DFT results

1. Ti5Si3 (P63/mcm), Zn substituting for Si, 1 in 18: r2SCAN+rVV10 average DOS within approximately ±0.4 eV of the Fermi level 0.636 states/eV per atom
2. triclinic RbLiSnBr5Cl (#1): AM05 ΔE_mix vs. P312 RbLiSnCl6 and P312 RbLiSnBr6 -0.672 meV atom⁻¹
3. CuAl11 (C2/m): SevenNet-l3i5 (machine-learned potential) softest optical mode frequency at q = 0 (negative if unstable) 27.98 cm-1
4. HfCoNiSi3 (R3m), Al substituting for Ni, 1 in 4: HSE06 ΔE_sub 0.94 eV
5. tetragonal zinc phosphide: CAM-B3LYP+SOC calculated largest Eg near the Fermi energy 3.683 eV, calculated HOMO-LUMO energy gap ΔEHL 3.683 eV [measured: band gap = 1.5 eV (tetragonal, direct)]
6. Pb7HgTe8 (Pmmm), neutral Pb vacancy (site 4 of 4), 32-atom cell, from the pure elements: PET-OMAD-S (machine-learned potential) energy of formation 1.67 eV
7. cubic TiPdZnAl(110) (#216), 10.9 Å thick layer: r2SCAN average DOS within approximately ±0.2 eV of the Fermi level 0.356 states/eV per atom
8. Ti3InN2 (P63/mmc), neutral In-on-Ti antisite (6-fold site), 48-atom cell, from the pure elements: r2SCAN energy of formation 6.61 eV
9. orthorhombic La5PdCu2 (#69), V_{Pd}⁰, 32-atom supercell, referenced to the pure elements: PBEsol energy of formation 2.09 eV
10. orthorhombic CsRbNa4As2 (#25): M06-SX calculated band gap 0.42 eV
11. orthorhombic Sc3Al2As3Se3 (#25): LAK ΔHf -1.05 eV per atom
12. trigonal Cd5HgSe3Te3 (#156), V_{Te}⁰ (site 3 of 3), 36-atom supercell, referenced to the pure elements: PBEsol (remark: doubtful: two programs disagree under PBEsol) energy of formation 2.44 eV
13. hexagonal molybdenum mononitride (#194), Lu_{Mo} (site 1 of 2), 1 of 16 replaced: LDA (VWN) average DOS within approximately ±0.4 eV of the Fermi level 0.416 states/eV per atom
14. Ti2RhPtCu2Al2 (P-4m2): HSE06 volume 14.1 Å³ per atom
15. monoclinic BaAg2SnS2Se2 (#5), Te_{Se}, 1 of 8 replaced: PBE0 calculated largest Eg near the Fermi energy 1.842 eV, calculated HOMO-LUMO energy gap ΔEHL 1.842 eV
16. tetragonal Pt2CoAl3 (#123): r2SCAN-L average DOS within approximately ±0.4 eV of the Fermi level 0.451 states/eV per atom